Calculated properties

Task: estimate the r2SCAN result for S on O's site next to Sn on Si's site in α-quartz SiO2 [P3221] (in its lowest form at each charge) (remark: not checked against measurements).
Answer: defect relaxation volume in charge state +1 at E_F = E_VBM 23.0 Å^3 and relaxation volume in charge state +1 with the Fermi level at the conduction band minimum 37.9 Å^3

Task: estimate the r2SCAN result for interstitial O near the SiO₂ interfaces with the +c and −c polar faces of 4H-SiC (interface model 3) (0.7 Å into the amorphous SiO2 from interface 1, the Si face, (0001), of 4H-SiC against SiO2, bonded to 1 C + 1 Si at charge +2, bonded to 2 Si at charge -2) (remark: one site in one model; the same calculation in HSE06 missed its lab check).
Answer: E(+2/0) − E_V in terms of the 4H-SiC valence band edge 0.03 eV

Q: What does r²SCAN+rVV10 give for the band of the antisymmetric deformation of CH3 bonded to Si (2 modes per cell) at the reacting site before the step F* + SiMe3* → SiMe3F (earlier: SiMe3F dissociates at its bond to F) on uncovered (110) face of molybdenum (1.1 nm² cell) (remark: not checked against measurements)?
A: The infrared intensity per cell for polarization perpendicular to the surface is 0.6 km/mol.

Task: estimate the RPBE result for WC [P-6m2] (WC-type structure, under a constant hydrostatic pressure of 4 GPa, in tension along [0001], other stresses relaxed, stress and strain counted from the hydrostatic state) (remark: not checked against measurements; in r2SCAN an instability sets in before the peak).
Answer: ideal tensile strength (first maximum of the true stress) 104.6 GPa and engineering tensile strain at peak stress 27.5 %

Q: What does rev-vdW-DF2 give for an ordered monolayer of the amine C12H27N (R-NH2 → RNH2*, R = dodecyl) on clean GaN(101̄0) surface (2.43 molecules per nm², 2 per cell) (remark: protons moved, so the layer isn't quite the equation's product)?
A: The number of gauche dihedrals in the tail chains is 0 per cell, the ⟨N_bonds⟩ (molecule–surface) is 1 per molecule and the mean d(N_mol–Ga_surf) is 1.92 Å.

Q: What does r²SCAN + harmonic transition-state theory give for an N dangling bond (backed by three Ga) near the interface of Al2SiO5 on GaN(0001) (1.0 Å into the GaN from interface 2, the N face, (000-1), of GaN against Al2SiO5, total charge 0, reaction: N-H → bare N + H on a nearby anion) (remark: one path at one site in one model; only H's modes are counted; no tunnelling; not checked against measurements)?
A: The k_H/k_D for the forward reaction at 125 °C is 1.4 and the k_H/k_D for the forward reaction at 400 °C is 1.4.

Q: What does HSE06-D3(BJ)//r²SCAN+rVV10 give for the reaction O-AlEt2* + H2O → O-AlEt(OH)* + C2H6 (co-reactant's ligand exchange; following O-H* + AlEt3 → O-AlEt2* + C2H6; the grafted Al is bonded to two O of the surface) on hydroxylated monoclinic HfO₂(001), with 7.6 bridging OH per nm² (1.06 nm² cell) (remark: r2SCAN+rVV10 missed its lab check on barriers; the barrier may be largely the molecule's release from another site)?
A: The energy barrier relative to the adsorbed reactants is 0.76 eV, the transition state energy E_TS referenced to the non-interacting reactants is -0.16 eV and the backward activation energy from the adsorbed product complex is 2.35 eV.

Task: estimate the TASK on r²SCAN geometries result for 1.3×10²¹ cm⁻³ Ti-doped SiC (polytype 4H, P63mc, C-site dopant fraction 2.78%) (periodic array of neutral dopants, site beside 4 Si (quasi-cubic), at the undoped r2SCAN lattice, site symmetry m, no spin-orbit coupling) (remark: not checked against measurements).
Answer: calculated mean energy of the lowest Ti d level in the gap (above the valence band edge) 1.25 eV, calculated bottom of the lowest Ti d level in the gap (above the valence band edge) 0.98 eV, calculated top of the lowest Ti d level in the gap (above the valence band edge) 1.51 eV, filling of the lowest Ti d level in the gap 100 % and share on Ti of the lowest Ti d level in the gap 46 %

Q: What does r2SCAN give for an O atom (bonded to 3 In and 1 Zn; 2.87 Å from the defect) at an O vacancy (charge 0; the missing O was bonded to 4 In; nearest metals In at 2.0 Å, In at 2.0 Å, In at 2.5 Å, In at 2.6 Å and In at 3.3 Å) in amorphous In-Zn oxide (In:Zn = 2:1) (remark: not checked against measurements; a learned potential made the glass; it may ionize in a larger cell; includes a lasting rearrangement of the glass; with the core hole its sign may differ)?
A: The initial-state O 1s core-level shift (CLS) from the mean O binding energy in the defect-free film is 0.16 eV and the initial-state ΔBE(O 1s) vs. the same atom without the defect is 0.31 eV.

Task: estimate the rev-vdW-DF2 result for CO adsorbed on the mixed aluminum/rhodium-terminated (110) face of RhAl already covered with 5.9 Al(CH₃) species per square nanometer (1.01 nm² cell) (remark: the layer rearranges into a higher form than its reference, and a lower one may exist).
Answer: net QTAIM charge on the adsorbate -0.26 e, adsorption-induced work function change 0.03 eV and highest unscaled harmonic adsorbate frequency ω_max 1933 1/cm

Q: What does LDA on r²SCAN+rVV10 geometries give for an M-phase (P21/c) Hf₀.₅Zr₀.₅O₂ (001) film with 6 layers of metal ions and vacuum on both sides (Hf and Zr in alternate planes, 2×1 cell, bare, doped with 1 Ta for Hf and 1 N for O per 53 Å² cell, dopants in the middle layers) (remark: not checked against measurements; its sign can depend on which middle layer the dopants took)?
A: The vacuum-level offset relative to its undoped value (high-E_vac face minus low-E_vac face, labelled prior to doping) is 0.20 eV.

Q: What does ωB97X-D3(BJ) give for the reactant complex of the gas-phase reaction Hf(CH3)2Cp2 + Si(OH)(OSiH3)3 → Hf(CH3)2Cp(OH) + Si(OSiH3)3(cyclo[CHCHCHCHCH]) (singlet; second reactant: a molecular model of a lone silanol; surface modeled: silica)?
A: The Si–C distance (bond formed in the reaction) is 3.83 Å and the Mayer bond order for the silicon–carbon bond established in the course of the reaction is 0.00.

Task: estimate the rev-vdW-DF2//r²SCAN+rVV10 result for the reaction W* + 5 CO(g) → W(CO)5(g) at the added W atom (originally bonded to 4 W) on W(110) with an adatom (1.77 nm² cell) (remark: not checked against measurements).
Answer: energy of the overall reaction per atom removed -3.87 eV

Task: estimate the LAK on r²SCAN geometries result for an O atom (bonded to 3 Ga at 1.85 to 1.90 Å) in amorphous Ga2O3 (defect-free, quenched sample 5) (remark: such values missed their lab check; a learned potential made the glass).
Answer: NQCC C_Q for ¹⁷O 5.84 MHz

Task: estimate the HSE06 + one-dimensional multiphonon theory result for Si incorporated on the Hf sublattice in HfO₄Zr [Pc] (net spin 1 μB at charge -1 and 0 μB at charge -2) (remark: such values missed their lab check badly, and real capture can be far faster).
Answer: direct NMP electron capture cross section, 300 K, charge state -1 4e-17 cm², direct NMP electron capture cross section, 150 K, charge state -1 1e-17 cm², direct NMP electron capture cross section, 450 K, charge state -1 7.6e-17 cm², electron capture coefficient C_n at room temperature by direct multiphonon capture, initial charge state -1 3.5e-10 cm³/s and E_σ for electron capture near 300 K, initial charge state q = -1 0.05 eV

Q: What does rev-vdW-DF2 give for an ordered monolayer of the sulfonic acid C8H18O3S (R-SO3H → RSO3* + ½ H2, R = octyl) on clean Ta(110) single-crystal surface (3.72 molecules per nm², 2 per cell) (remark: this kind of calculation missed its lab check; such changes were mostly too negative; its size may be too small, as electrons may leak into the layer)?
A: The ΔWF upon coating is -3.28 eV.

Q: What does HSE06 give for the H–Cl complex (Hᵢ–Cl_O) in m-O₂Zr (charge -1, spin 1/2, on the O site with 3 Zr at a mean 2.09 Å, about C1 symmetry, nucleus: Zr with 7 O at 2.05 to 2.34 Å and 1 Cl at 3.28 Å, 4.02 Å from the atom with the most spin) (remark: not checked against measurements; the sign means little, as η is near 1)?
A: The C_Q(⁹¹Zr) is -28.4 MHz and the quadrupolar asymmetry parameter η_Q is 0.96.

Task: estimate the HSE06 on r²SCAN geometries result for an O atom (bonded to 1 In and 3 Ga; to 1 In and 2 Ga without the defect; 3.53 Å from the defect) at an O vacancy holding two H (charge +2; as one H on metal and a hydroxyl; the missing O was bonded to 1 In and 2 Ga; nearest metals Ga at 1.9 Å, In at 1.9 Å, Ga at 3.1 Å, Ga at 3.2 Å and Ga at 3.6 Å) in a-InGaZnO (In:Ga:Zn = 2:3:1) (remark: such values missed their lab check; a learned potential made the glass; includes a lasting rearrangement of the glass).
Answer: NQCC C_Q for ¹⁷O -2.59 MHz

Q: What does harmonic transition-state theory on rev-vdW-DF2 give for the decomposition of surface-bound H₂O₂ to surface-bound OOH and H on Rh(111) with 9.9 coadsorbed CO per nm² (1.01 nm² cell) (remark: this method missed its lab check on clean surfaces' barriers; an adsorbed state may be short-lived)?
A: The log10 of the reverse rate constant in s⁻¹ at 300 °C, per site at unit coverages is 8.3.

Task: estimate the r²SCAN+rVV10 result for a neutral Sn atom on Ga's site in clean GaAs(110) (1.35 nm² cell).
Answer: top-layer Sn Bader charge 0.63 e, Bader partial charge on tin in the 2nd atomic layer 0.77 e, Bader charge of the Sn atom in the third atomic layer 0.81 e, q_Bader(Sn), fourth atomic layer 0.83 e and Bader charge of Sn in the fifth subsurface layer 0.81 e

Task: estimate the PBE0-D3(BJ)/SMD//B3LYP-D4 result for the aqueous reaction Si(OH)2(CH3)(OSiH3) + H2O2 → Si(OH)2(OCH3)(OSiH3) + H2O (undissociated molecules at 1 mol/L in pure water, no explicit solvent) (remark: checked against only a few measurements).
Answer: Gibbs free energy change for the reaction at 25 °C -320.6 kJ/mol

Task: estimate the PBEsol ΔSCF on r²SCAN+rVV10 geometries result for a surface Zn atom (bonded to 3 O, and to Cl of the adsorbate; level with the adsorbate-free surface's top heavy atom; one of 3 alike) beside the adsorbed product of the step SiCl3* → SiCl2* + Cl* (earlier: Si2Cl6 dissociates at its bond to SiCl3; SiCl3 = trichlorosilyl) on adsorbate-free wurtzite-type ZnO(101̄0) (coverage 0.75 per nm²) (remark: its lab check passed, but had no case like this; its calibration, in a metal, may not carry over; the product may have lower forms).
Answer: Zn 2p3/2 binding energy (referenced to the vacuum level of the adsorbate-free surface, calibrated to one measured line) 1026.28 eV

Task: estimate the r²SCAN+rVV10 result for the SiH₃(NiPr₂) + clean bixbyite In₂O₃(111) system (coverage 0.56 per nm², intact) (remark: at best metastable, as a reacted form is lower in r2SCAN+rVV10).
Answer: net atoms-in-molecules (Bader) charge on the adsorbate 0.34 e and adsorption-induced vacuum level shift -0.32 eV

Task: estimate the LDA + Landauer transport result for Mn substituting for Co at the Σ3 (112)[11̄0] symmetric tilt grain boundary of fluorite CoSi₂ (0.96 solute atoms per nm²) (remark: the same calculation in r2SCAN missed its lab check on pure metals' clean boundaries; what a magnetic solute adds depends strongly on the functional; may not be converged).
Answer: spin-up channel area-specific resistance 3.51 fΩ m² and spin-down specific resistance 3.39 fΩ m²

Task: estimate the r²SCAN on HSE06 geometries result for W on Ga's site in zinc-blende GaAs [F-43m] (charge 0, spin 1/2, about D2d symmetry) (remark: the ground state is unsure).
Answer: total spin-up minus spin-down population of the As atoms 0.06 electrons, total spin-up minus spin-down population of the Ga atoms 0.15 electrons and total spin-up minus spin-down population of the W atoms 0.79 electrons

Task: estimate the HSE06 result for the Sc–Ga complex (Sc_Mg–Ga_Mg) in periclase (MgO) (charge +1, spin 1/2, about C2v symmetry, nucleus: Sc with 6 O at 2.09 to 2.12 Å, part of the defect, 3.07 Å from the atom with the most spin) (remark: not checked against measurements; this charge is never the stable one).
Answer: eQV_zz/h at the ⁴⁵Sc nucleus -7.42 MHz and quadrupolar asymmetry parameter η_Q 0.11

Task: estimate the ωB97X-D3(BJ) result for an intermediate of the gas-phase reaction CoCp2 + Si(OH)3(Si(OH)3) → Co(Si(OH)3)Cp + Si(OH)3(cyclo[CHCHCHCHCH]) (doublet, whose only reacting bonds are the old Co-C and the new Co-Si; second reactant: a molecular model of an oxygen vacancy, which is an Si-Si bond; surface modeled: silica).
Answer: Co–C distance (bond broken in the reaction) 2.04 Å, Mayer bond order (MBO) of the Co–C bond cleaved during the reaction 1.40, length of the Si-Si bond cleaved in the reaction 2.90 Å, Mayer BO for the Si-Si bond that undergoes cleavage 0.14, Co–Si distance (bond formed in the reaction) 2.23 Å and Mayer bond order for the cobalt–silicon bond established in the course of the reaction 0.79

Task: estimate the HSE06 result for a Mo interstitial in Al₈As₇Sb [F4̄3m] (an ordered alloy) (remark: a lower state may be missing; a further charge may be stable; this method missed its lab check).
Answer: minimum stable charge state 0.00 e

Q: What does PBE0-D3(BJ)/SMD//B3LYP-D4 with no outer waters give for the aqueous conversion of [Au(C10H13N2O8)(OH)]³⁻ (linear, singlet, ligand bound by 1 carboxyl O, protonated at amine N) to [Au(C10H12N2O8)]³⁻ (linear, singlet, ligand bound by 2 carboxyl O) (balanced by liquid water; ligand, in any protonation state: ethylenediaminetetraacetate) (remark: not checked against measurements)?
A: The ΔG⦵ at 25 °C is 9.8 kJ/mol.

Q: What does LAK on r²SCAN geometries give for a Zn atom (bonded to 4 O; 3.64 Å from the defect) at an O vacancy (charge 0; the missing O was bonded to 1 In and 3 Zn; nearest metals Zn at 1.5 Å, Zn at 2.0 Å, Zn at 2.4 Å, In at 2.5 Å and Zn at 3.1 Å) in amorphous ternary oxide containing indium and zinc in a mole ratio of 1 to 5 (remark: such values missed their lab check; a learned potential made the glass)?
A: The QCC C_Q for Zn-67 is 20.1 MHz.

Q: What does r²SCAN ΔSCF on r²SCAN+rVV10 geometries give for a surface Al atom (bonded to 3 N, and to O of the adsorbate; 1.8 Å below the adsorbate-free surface's top heavy atom; Al-N 1.86 to 1.88 Å, Al-adsorbate O 1.93 Å) beside intact adsorbed acetylacetone (enol) on AlN(0001) slab with three F adatoms per four first-layer Al atoms (coverage 1.00 per nm²) (remark: its lab check passed, but had no case like this; the slab has an unscreened polarization field; the slab's own field lowers the top's lines by roughly 0.55 eV against the substrate's; its calibration, in a metal, may not carry over; a bond of the surface opens)?
A: The Al 2p3/2 binding energy (referenced to the vacuum level of the adsorbate-free surface, calibrated to one measured line) is 80.50 eV.

Task: estimate the ωB97M-V/C-PCM//B3LYP-D4 result for the reaction HF + SiF₃(Si(GeH₃)(SiH₃)₂) → SiF₄ + SiH(GeH₃)(SiH₃)₂ in aqueous solution (undissociated molecules at 1 mol/L in pure water, no explicit solvent) (remark: checked against only a few measurements).
Answer: Gibbs free energy change for the reaction at 25 °C -120.4 kJ/mol